First-principles data

Within PBE, the Ir(111) surface under −2% strain at 300 °C is found to have a normalized first moment of the d-projected DOS of -2.46 eV, a lowest exchange energy Eex with the second layer of 0.00 eV, a C–O stretching mode of atop-bound CO of 2053 cm⁻¹ and a CO coverage θ of 0.27 ML.